We ran r2SCAN+rVV10 on As1 Ga1 In1 N1 [R3m, No. 160] (P = 4 GPa) and found that its density of states N(E) averaged over approximately E_F ± 0.2 eV is 0.201 states/eV per atom.
When Ga1 N4 Sc2 Y1 [C2/m, No. 12] is calculated with r2SCAN, the electron band mass is 0.30 mₑ.